Simulation summary

When the reaction InCl3(g) + Si2Cl6(g) → In(SiCl3)Cl2(g) + SiCl4(g) is calculated with ωB97X-D3(BJ), the In–Cl bond distance (reacting bond, first reactant) is 2.28 Å, the MBO of the reacting In–Cl bond in reactant 1 is 1.06, the In Hirshfeld charge (first reactant) is 0.67 e, the length of the reacting Si–Si bond in the second reactant is 2.31 Å, the MBO(Si–Si) for the reacting bond in the second reactant is 0.90 and the Si Hirshfeld charge (reaction site, second reactant) is 0.24 e.

When the gas-phase proton-transfer reaction In(NH2)Cl2 + NH3 → In(NH2)2Cl + HCl is calculated with ωB97X-D3(BJ), the In–Cl bond distance (reacting bond, first reactant) is 2.30 Å, the MBO of the reacting In–Cl bond in reactant 1 is 1.02, the In Hirshfeld charge (first reactant) is 0.68 e, the second reactant's reacting H–N bond length is 1.01 Å and the MBO of the reacting H–N bond in reactant 2 is 1.00.